- MgHf₂Ni₄Al (P-3m1), (10-10) facet, 3.6 Å thick film: HSE06 work function 3.7 eV
- SrAu₂Al₂, thin film exposing the (100) face, ≈9-Å-thick layer with the outermost Al substituted by Ge, indices in the ordered crystal's lattice basis: PBEsol work function 4.0 eV
- TiBi₂ (I4/mcm), (101) facet, 8.9 Å thick film: r²SCAN work function 4.0 eV
- Ti₄MoIr₃ (I4/mmm), (100) facet, 4.4 Å thick film: HSE06 work function 4.3 eV
- MgScNi (P4/mmm), (110) facet, 6.7 Å thick film: HSEsol work function 3.6 eV
- LaZnRhGe₂ (I-4m2), (100) facet, 4.2 Å thick film: r²SCAN work function 3.6 eV
- AgCu3, (110) film, about 8 Å thick ({100} on the underlying cubic axes), with Pt for the outermost Ag: rev-vdW-DF2 work function 5.2 eV
- Nb₅Al (Cmmm), (010) facet, 13.6 Å thick film: r²SCAN+SOC work function 4.8 eV
- Y₅Bi₄S (I4/m), (110) facet, 13.6 Å thick film: r²SCAN work function 3.8 eV
- LaCrAs2 (R-3m), (11-20) surface, 6.0 Å film: r²SCAN work function 3.6 eV
- Ta₄Al₅ (I4/mmm), (110) facet, 12.5 Å thick film: r²SCAN-L work function 4.5 eV
- Sr₃PtGa₃Ge₂ (P-62m), (10-10) facet, 12.4 Å thick film: HSE12s work function 2.7 eV
- PtPd₂Te₆, thin film exposing the (11-20) face, film thickness ca. 10 Å, Miller–Bravais indices {10-10} in the underlying hexagonal lattice: HSE06 (remark: doubtful: this k-mesh is coarse for a metal) work function 5.0 eV
- TaCrAlC (P-6m2), (11-20) facet, 7.4 Å thick film: HSE12s work function 3.8 eV
- IrRh₂, thin film exposing the (001) face, ~11 Å thick, outermost Ir replaced by Pt: rMS-RPBEl work function 5.3 eV
- TiCo₆Al₅ (Cmmm), (010) facet, 18.1 Å thick film: LDA work function 5.0 eV